Simulation summary

We ran DFT-r2SCAN on Rh substituting for Ru in RuSi in Pm-3m and found that its Rh Bader charge is -0.79 e, its Rh site moment, m(Rh) is 0 μB, its Ω_rel is 1.2 Å³, its minimum Rh-Si distance is 2.55 angstrom and its minimum Rh-Ru distance is 2.89 angstrom.